Computed values

BLYP predicts that Au1 Hf1 In1 Nb3 (P1) (remark: doubtful: it includes the strain energy of another functional's geometry) has a formation energy from the elements of -0.1 eV/atom.